Calculations on the initial uptake of RuO4 after the inhibitor bis(dimethylamino)dimethylsilane (100 Pa; a layer with a one-molecule gap in each cell wherever it stays, which leaves SiOCH with none) on pristine Cu(111) against a methylated amorphous SiO$_2$ model of SiOCH bearing 2.8 Si-CH$_3$ and 1.4 OH groups per nm² (P$_{prec}$ = 10 Pa) with transition-state theory on r2SCAN+rVV10 (no better than guessing on published processes) (remark: this method missed its lab check on sticking probabilities; first steps on ideal surfaces, not a film's selectivity; one patch of a glass that a learned potential made; the slab may have a lower form; this approach missed its lab check on selectivity; uptake on Cu(111) may be too high; uptake on SiOCH may be too low) yield a decadic logarithm of the uptake rate ratio r(Cu(111))/r(SiOCH) at 150 °C of 13.2, a decadic logarithm of the uptake rate ratio r(Cu(111))/r(SiOCH) at 250 °C of 11.5 and a decadic logarithm of the uptake rate ratio r(Cu(111))/r(SiOCH) at 350 °C of 10.2.